First-principles data

Ba2MnWO6 [I4/mmm] by r2SCAN (remark: not the ground state; doubtful: it includes the strain energy of another functional's geometry) → energy of formation -2.8 eV per atom
SnPt3S3Se5 [Pm] by MS0 (remark: doubtful: it includes the strain energy of another functional's geometry) → energy of formation -0.4 eV per atom